TiPtGe (110) [F-43m]/BaZrO3 (110) [Pm-3m] heterointerface by r²SCAN+rVV10 with HSE06 band edges -> VBO (TiPtGe relative to BaZrO3) 3.33 eV, CBO (TiPtGe relative to BaZrO3) 0.158 eV